Computed values

[DFT (PBEsol)] Mg3CrO6 in R3, #146: hole eff. mass (directional harmonic avg.) = 1.434 m_e, G_VRH = 54.72 GPa, E_Hill = 143.4 GPa, C11 = 239.2 GPa, C12 = 92.41 GPa
[DFT (PBEsol)] Na2TlAsO4 in I-42m, #121: hole eff. mass (directional harmonic avg.) = 1.302 m_e
[GLLB-SC] Zn2Cd6S7Se in P3m1, #156: hole eff. mass (directional harmonic avg.) = 0.530 m_e
[DFT (r2SCAN)] GaAlSTeSe in P1, #1, -1% biaxial strain in the (100) plane: hole eff. mass (directional harmonic avg.) = 0.630 m_e, median energy of optical transitions = 5.522 eV, strain-induced change in total energy = 1.488 meV/atom, average of the two in-plane principal stresses (tension taken as positive) = -0.831 GPa
[GFN1-xTB (tight binding)] B5PAs3Sb in R3m, #160, +1% biaxial strain in the (0001) plane: hole eff. mass (directional harmonic avg.) = 0.190 m_e
[r2SCAN+D4] Cs2SrF4 in I4/mmm, #139 (remark: doubtful): hole eff. mass (directional harmonic avg.) = 4.654 m_e
[DFT (PBEsol)] CdZn5S6 in R3, #146, +3% uniaxial strain along [11-20]: hole eff. mass (directional harmonic avg.) = 0.419 m_e, strain-induced change in total energy = 4.552 meV/atom, uniaxial stress σ (positive in tension) = 2.552 GPa
[DFT (PBEsol)] tetragonal CaTiO3 (remark: doubtful): hole eff. mass (directional harmonic avg.) = 1.963 m_e